Computed values

With HSE06 ΔSCF on r²SCAN+rVV10 geometries, we obtain for a surface O atom (bonded to H and Si, and to Al of the adsorbate; donating an H bond to O; level with the adsorbate-free surface's top heavy atom) beside intact adsorbed Al(OMe)3 on α-cristobalite SiO2(101) with 4.9 Q³ silanols/nm² (coverage 0.61 per nm²) (remark: its lab check passed, but had no case like this) an O 1s BE (vs. E_vac of the adsorbate-free surface, one-point calibration to experiment) of 540.01 eV and a binding energy offset of the oxygen 1s photoemission peak from the substrate's own peak of 2.06 eV. Calculations on w-AlN:La with La at 16.7% of cation sites, located in every other (0001) cation plane (stress-free, Al40La8N48 cell, lowest unconstrained path found for polarization reversal in 48 formula units) with LDA (remark: not checked against measurements) yield an energy barrier to polarisation reversal, ΔEb of 57.5 meV per formula unit. With r2SCAN, we obtain for an In atom (neighbours O at 2.09, 2.14, 2.14, 2.14 and 2.15 Å; nearest metal In at 3.13 Å; 5.09 Å from the defect) at an O vacancy (charge +1; the missing O was bonded to 3 In; nearest metals In at 1.9 Å, In at 2.0 Å, In at 2.1 Å, In at 3.5 Å and In at 3.8 Å) in amorphous In-Zn oxide (In:Zn = 5:1) (remark: a learned potential made the glass; it may ionize in a larger cell; this form is never the stable one in HSE06) a s-projected atomic spin population (PAW sphere) of 0.005 electrons, a p spin population ρp inside the atom's PAW sphere of 0.001 electrons and a l = 2 spin population in the atom's PAW augmentation sphere of 0.000 electrons. Calculations on gaseous GeCl3(OH) (name: trichloro(hydroxy)germane) with ωB97M-V without VV10//ωB97X-D3(BJ) yield a permanent electric dipole moment of 1.35 D. With rev-vdW-DF2, we obtain for substitutional N at a site 3.6 Å below the Cu(100) surface (N relaxes off the site) a h_N above the clean-surface top atomic plane of -5.17 Å, an off-centre displacement of the nitrogen atom of 1.61 Å, a N–Cu NN distance of 1.90 Å, a N Bader charge of -1.02 e and a maximum displacement of the host atoms of 0.11 Å. Calculations on Mo(111) bearing an acac adlayer (1.2 nm² cell, acac: acetylacetonate) with optB88-vdW//rev-vdW-DF2 (remark: not checked against measurements) yield a coverage-dependent average formation energy per adsorbate, θ = 0.8 nm⁻², relative to CH4, H2O and H2 in the gas phase of 2.24 eV, a coverage-dependent average formation energy per adsorbate, θ = 1.7 nm⁻², relative to CH4, H2O and H2 in the gas phase of 2.19 eV, a coverage-dependent average formation energy per adsorbate, θ = 2.5 nm⁻², relative to CH4, H2O and H2 in the gas phase of 2.39 eV, a coverage-dependent average formation energy per adsorbate, θ = 3.3 nm⁻², relative to CH4, H2O and H2 in the gas phase of 2.67 eV and a coverage-dependent average formation energy per adsorbate, θ = 4.2 nm⁻², relative to CH4, H2O and H2 in the gas phase of 3.23 eV. With RPBE ΔSCF on r²SCAN+rVV10 geometries, we obtain for a C atom (in C2H3O; bonded to O and C, and to Ni of the surface) of reacted acetic acid (split into C2H3O (on Al and Ni) and OH (on Al and Ni)) on clean NiAl(110) (coverage 1.08 per nm²) (remark: not checked against measurements; other products may be lower) a work-function-corrected C 1s BE shift (adsorbate-free surface Φ added) relative to C bonded to 2 O and C in gas-phase AcOH of -5.19 eV. Calculations on the reaction O-H* + HfCl4 → O-HfCl3* + HCl at a full inhibitor layer of butanal (bound by butanal + H* → C4H9O*; 3.0 per nm²) on m-ZrO2(-111) hydroxylated with 4.5 bridging OH nm⁻² (1.33 nm² cell) with rev-vdW-DF2//r²SCAN+rVV10 (remark: not checked against measurements; a lower path may exist; from a constrained structure, not a true saddle; the top may be a constrained point on the way into the layer) yield a TS energy relative to separated reactants of 0.14 eV and a transition-state destabilization by the inhibitor (positive if raised), inhibited minus uninhibited surface at their respective best sites of 2.10 eV. With rev-vdW-DF2, we obtain for Ru(chd)(CO)2 adsorbed on Ru/Si-terminated CsCl-type RuSi(110) (chd: 1,3-cyclohexadiene) (remark: this method missed its lab check) an energy of formation from Ru(s), CH4(g), H2O(g) and H2(g) of 8.00 eV. Calculations on the gas-phase ion-pair formation e⁻ + tBu-dad → (CH3)3CNCHCNC(CH3)3⁺ + H⁻ + e⁻ (parent molecule: 1,4-di-tert-butyl-1,4-diazabutadiene) with B2GP-PLYP-D3(BJ)//ωB97X-D3(BJ) (remark: not checked against measurements) yield a thermochemical reaction threshold ΔE(0 K) of 8.92 eV. Calculations on an isolated neutral He–Hf atom pair (lowest electronic state found) with scalar-relativistic r²SCAN yield an energy of the next electron configuration found above the lowest at 1.3 Å separation of 0.64 eV, an energy of the next electron configuration found above the lowest at 1.4 Å separation of 0.54 eV, an energy of the next electron configuration found above the lowest at 1.5 Å separation of 0.44 eV, an energy of the next electron configuration found above the lowest at 1.6 Å separation of 0.36 eV, an energy of the next electron configuration found above the lowest at 1.8 Å separation of 0.26 eV and an energy of the next electron configuration found above the lowest at 2 Å separation of 0.19 eV. Calculations on GaMe3 adsorbed on fluorinated bixbyite Y2O3(111), with 3.1 bridging F per nm² (coverage 0.52 per nm², intact) with ωB97M-V//r²SCAN+rVV10 (remark: not checked against measurements) yield a ΔE_ads (negative means binding) of -1.86 eV.